PbI2, sheet, two layers, turned 180°, I over I; LDA; IP: 6.2 eV
tungsten disulfide, atomically thin sheet; optB88-vdW; IP: 6.0 eV
gallium selenide, atomically thin sheet, 2L, θ = 180°, Se atop Se; LDA; IP: 5.8 eV
magnesium chloride, atomically thin sheet, bilayer, parallel stacking, Cl over Cl; r²SCAN+D4; IP: 8.6 eV
ZrS2, sheet, two layers, parallel, S over a deeper S; PBE+D3(BJ); IP: 6.4 eV
molybdenum diselenide, atomically thin sheet; HSE06@PBE; IP: 5.4 eV
InGaTe2, atomically thin sheet; HSE06@PBE (remark: doubtful); IP: 5.6 eV
hafnium diselenide, atomically thin sheet, double layer, interlayer rotation 180°, Se at the Hf top site; revTPSS (remark: doubtful); IP: 5.6 eV
indium monosulfide, atomically thin sheet, 2L, θ = 180°, S atop S; HSE06@PBE; IP: 6.7 eV
titanium diselenide, atomically thin sheet, double layer, interlayer rotation 180°, Se at the Ti top site; PBE+D3(BJ); IP: 5.9 eV
Bi2SeTe2, atomically thin sheet; r²SCAN+D3(BJ) (remark: doubtful); IP: 6.1 eV
InGaSSe, atomically thin sheet, bilayer, 180° twist, Se above a hollow site; revPBE+D3(BJ); IP: 5.7 eV
In2SeS, atomically thin sheet, double layer, interlayer rotation 180°, Se at the In top site; LDA (remark: doubtful); IP: 6.2 eV
WSTe, atomically thin sheet; r²SCAN+rVV10 (remark: doubtful); IP: 4.5 eV
InGaSeTe, atomically thin sheet; PBE+D3(BJ) (remark: doubtful); IP: 5.4 eV
gallium(II) sulfide, atomically thin sheet, parallel-stacked bilayer with S in the hollow position; PBE+D3(BJ); IP: 6.0 eV